DFT results

At the r2SCAN level, interstitial H near the SiO₂/Si₀.₇₅Ge₀.₂₅(001) interface, with the Si₀.₇₅Ge₀.₂₅ strained to Si (host a-SiO₂, depth from interface 1: 5.4 Å, bonded neighbors: 1 O at q = +1, 1 Si at q = -1) (remark: one site in one model; a metastable level in HSE06; the same calculation in HSE06 missed its lab check) shows a thermodynamic charge-state transition energy (+1/0) from the valence band top of Si₀.₇₅Ge₀.₂₅ of 0.49 eV. At the HISS level, a missing silicon atom near the interface of pseudomorphic Si₀.₇₅Ge₀.₂₅ on Si(001) (2.1 Å from the interface 1 plane, in Si₀.₇₅Ge₀.₂₅, coordinated to 4 Si) (remark: one site in one model; the same calculation in HSE06 missed its lab check) shows a thermodynamic charge-state transition energy (-1/-2) from the valence band top of Si₀.₇₅Ge₀.₂₅ of 0.95 eV. According to TASK, a Si dangling bond (backed by two Ge and one Si) with Al in place of the Si near the interface of HfO2/SiO2 on Si0.75Ge0.25(001) strained to Si (0.6 Å into the Si0.75Ge0.25 from interface 4, the lower (001) face of Si0.75Ge0.25 against SiO2) (remark: one site in one model; one charge is only metastable; the defect moves or rebonds away from this site; the same calculation in HSE06 missed its lab check) has a thermodynamic charge-state transition energy (-1/-2) from the valence band top of Si₀.₇₅Ge₀.₂₅ of -0.77 eV.